Crystal & Symmetry & Case & Functional & Remark & Result \\
\hline
Si & - & point defect Pt$_{i}$, charge +1, spin 1/2, about C2h symmetry, nucleus: Si with 4 Si at 2.35 to 2.37 Å, 3.75 Å from the atom with the most spin, mean of 4 alike & r2SCAN on HSE06 geometries & probably depends on the cell's size & net spin within the atom's Voronoi cell 0.011 electrons \\
CuAu-I AlGaAs$_2$ & - & point defect Ag$_{Ga}$, an ordered alloy & DD-RSH-CAM & - & spectral width of the emission at room temperature (e⁻ capture, initial q = -1) 0.21 eV \\
surface reaction SiH$_3$N(CH$_3$)$_2$(ads) → SiH$_2$N(CH$_3$)$_2$(ads) + H(ads) on Ni/Si-terminated NiSi(111) initially covered with CH$_2$CHCH$_2$ at 1.7 per nm² & - & 1.16 nm² cell & RPBE//rev-vdW-DF2 & it binds differently on the clean surface; the clean surface's value is doubtful & ΔE$_{TS}$ relative to the clean surface (gas-phase reference for both) 0.38 eV \\
hydroxylated monoclinic ZrO$_2$($\bar{1}$11) surface (4.5 bridging OH/nm²) & - & surface Zr atom (bonded to 6 O, and to S of the adsorbate; 1.2 Å below the adsorbate-free surface's top heavy atom) beside reacted PhSH (split into C6H5S (on Zr) and H (on O)), coverage 0.75 per nm² & r2SCAN ΔSCF on r2SCAN+rVV10 geometries & its lab check passed, but had no case like this; its calibration, in a metal, may not carry over; other products may be lower; less sure for a transition metal in a compound & E$_B$(Zr 3d5/2) (adsorbate-free surface E$_{vac}$ = 0, calibrated to one experimental line) 186.09 eV \\
isolated neutral F–Mo atom pair & - & lowest electronic state found, classical scattering by the repulsive part of the potential, by centre-of-mass energy & scalar-relativistic Hartree-Fock & not checked against measurements & transport cross-section σ$_{tr}$ at E = 100 eV 2.74 Å²; transport cross-section σ$_{tr}$ at E = 300 eV 1.65 Å²; transport cross-section σ$_{tr}$ at E = 1000 eV 0.853 Å²; transport cross-section σ$_{tr}$ at E = 3000 eV 0.389 Å² \\
dipolar dissociation (DD) channel e + V(CF$_3$)Cl$_3$ → Cl⁻ + [V(CF$_3$)Cl$_2$]⁺ + e (gas phase, rearranged cation) & - & - & ωB97M-V//ωB97X-D3(BJ) & not checked against measurements & 0 K thermochemical threshold energy 7.66 eV \\
the reaction AlBr* + H* → Al* + HBr* on Al-terminated Al3Ta(110) & - & - & rev-vdW-DF2 & this method puts whole depositions too far uphill; the surface itself rearranges & reaction energy with each species adsorbed separately 1.06 eV \\
gas-phase ligand-exchange TS for Al(CH$_3$)$_3$ + Si$_2$H$_6$ → AlH(CH$_3$)$_2$ + CH$_3$SiH$_2$SiH$_3$ & - & singlet path & ωB97X-D3(BJ) & - & length of the breaking Al–C bond 2.09 angstrom; Mayer bond order (MBO) of the Al–C bond being broken 0.61; length of the breaking Si–H bond 1.67 angstrom; Mayer bond order (MBO) of the Si–H bond being broken 0.45; distance between the Al and H atoms of the bond being made 1.67 angstrom; MBO(Al···H) for the bond being formed 0.44 \\
Ge-substituted Pca2₁ Hf$_{0.5}$Zr$_{0.5}$O$_2$, 6.25% of cation sites & - & stress-free, one quasi-random Hf15Zr15Ge2O64 cell, lowest unconstrained path found for polarization reversal in 32 formula units & HSE06 on r2SCAN+rVV10 geometries & not checked against measurements; the saddle is unconfirmed & barrier height for polarization switching 12.7 meV per formula unit \\
a-WO$_3$ with 4.1 OH/nm² (W native oxide model) & - & reaction C2H3O2* + H* → AcOH at a full inhibitor layer of acetic acid (bound by AcOH + OH* → C2H3O2* + H2O; 3.4 per nm²), 1.46 nm² cell & transition-state theory on HSE06-D3(BJ)//r2SCAN+rVV10 & r2SCAN+rVV10 missed its lab check on layers' densities and losses; a higher saddle may lie on the way; one patch of a glass that a learned potential made & forward activation energy from the Arrhenius equation at 250 °C 0.82 eV; base-10 logarithm of the forward rate constant in s⁻¹ at 250 °C 4.6; lg(k$_{rev}$/s⁻¹), T = 250 °C 12.1 \\
β-Si3N4(0001) with 6.0 NH2 and 6.0 NH per nm² & - & reaction N-SiH2Cl* + H → N-SiHCl* + H2 (hydrogen abstraction by a radical; following N-H* + SiH2Cl2 → N-SiH2Cl* + HCl; the grafted Si is bonded to one NH of the surface), 1.50 nm² cell & transition-state theory on HSE06-D3(BJ)//r2SCAN+rVV10 & not checked against measurements & log10 of the number of barrier crossings per second per free site from the gas at 1 Torr, 100 °C 5.4; log10 of the number of barrier crossings per second per free site from the gas at 1 Torr, 200 °C 5.5; log10 of the number of barrier crossings per second per free site from the gas at 1 Torr, 300 °C 5.5; log10 of the number of barrier crossings per second per free site from the gas at 1 Torr, 400 °C 5.6 \\
asymmetrical tilt boundary (0 1 $\bar{1}$)/($\bar{4}$ 5 $\bar{1}$) in face-centered cubic rhodium, tilt axis [111], misorientation 49.1° & - & - & RPBE & not checked against measurements & E$_{GB}$ 1.38 J/m^2 \\
Al & Fm-3m & under a constant hydrostatic tension of 2 GPa, in shear on (111) along [11-2], other stresses relaxed, stress and strain counted from the hydrostatic state & DFT (r2SCAN) & - & strain enthalpy ΔH at shear strain γ = 1.4% 0.4 meV/atom; strain enthalpy ΔH at shear strain γ = 3.5% 2.2 meV/atom; strain enthalpy ΔH at shear strain γ = 7% 8.6 meV/atom; strain enthalpy ΔH at shear strain γ = 10.5% 18.4 meV/atom; strain enthalpy ΔH at shear strain γ = 14% 30.1 meV/atom \\
regular Ge-O bond near the interface of GeO2 on Ge(001) & - & 1.4 Å into the amorphous GeO2 from interface 1, total charge 0, reaction: Ge-O + HF → Ge-F + H-O & r2SCAN+rVV10 & one path at one site in one model; may include a change elsewhere in the stack; the bonds that change differ from those named; the reactants have a lower arrangement; not checked against measurements & energy difference between final and initial states, E$_f$ − E$_i$ -0.11 eV \\
h-BN-like GaN with 8.33% Sc substitution on the cation sublattice, layers constrained to be planar & - & stress-free, one quasi-random Ga44Sc4N48 cell & DFT-LDA & not checked against measurements & relative energy with respect to the wurtzite phase 402.7 meV per formula unit \\
polar orthorhombic (Pca21) HfO2 with Mg on 3.12% of the cation sites and compensating vacancies on 1.56% of the O sites & - & (001) film at -2% biaxial strain, one quasi-random Hf31MgO63 cell, lowest unconstrained path found for polarization reversal in 32 formula units & DFT (r2SCAN) & not checked against measurements; the path passes a structure below both polar states & barrier height for polarization switching 30.0 meV per formula unit \\